Simulation summary

formula  space group  system  theory  remark  result
Fe3Al2Si3  P-1  Br substituting for Si (6-fold site), 1 in 12  rMS-RPBEl  -  total spin magnetic moment of the cell 1 Bohr magnetons; highest spin moment of any atom 1.045 Bohr magnetons
trigonal Al2B6N5P3  P3m1  substitutional sulfur on the phosphorus site (site 1 of 3), 8.33% S-doped  r2SCAN+rVV10  doubtful: the moment doesn't fit the electron count, so bands are partly filled on this k-mesh  total spin magnetic moment of the cell 0.614 Bohr magnetons; highest spin moment of any atom 0.008 Bohr magnetons
monoclinic RbK3Au2Sb2  Pm  neutral missing rubidium atom, 32-atom host supercell  PBEsol+D3(BJ)  doubtful  total spin magnetic moment of the cell 0.175 Bohr magnetons; highest spin moment of any atom 0.029 Bohr magnetons
TlO4Br  Pnma  Cd substituting for Tl, 1 in 4  TM  doubtful  total spin magnetic moment of the cell 0.331 Bohr magnetons; highest spin moment of any atom 0.066 Bohr magnetons
tetragonal AgBiF4  I4_1md  substitutional tin on the bismuth site, substitution level 1/4  r2SCAN+rVV10  -  total spin magnetic moment of the cell 1 Bohr magnetons; highest spin moment of any atom 0.202 Bohr magnetons
monoclinic NiBiF5  C2/c  substitutional iron on the nickel site, substitution level 1/4  PBEsol  not the ground state  total spin magnetic moment of the cell 10 Bohr magnetons; highest spin moment of any atom 3.616 Bohr magnetons
auricupride (AuCu3)  -  substitutional cobalt on the gold site, substitution level 1/8  PBEsol  doubtful  total spin magnetic moment of the cell 1.1 Bohr magnetons
rhombohedral MgTe  R3m  substitutional indium on the magnesium site (site 1 of 3), substitution level 1/21  PBEsol  doubtful: the moment doesn't fit the electron count, so bands are partly filled on this k-mesh  total spin magnetic moment of the cell 0.750 Bohr magnetons; highest spin moment of any atom 0.177 Bohr magnetons